HgZn2SeTe2 in P3m1, -3.6% biaxial strain in the (0001) plane by PBEsol+D3(BJ) → energy relative to the unstrained cell 19.83 meV/atom, mean in-plane stress, positive in tension -3.336 GPa
Fe₅Co₂ in Fmmm, +2.4% biaxial strain in the (001) plane, other dimensions held by EAM (force field) → energy relative to the unstrained cell 16.39 meV/atom, mean in-plane stress, positive in tension 8.942 GPa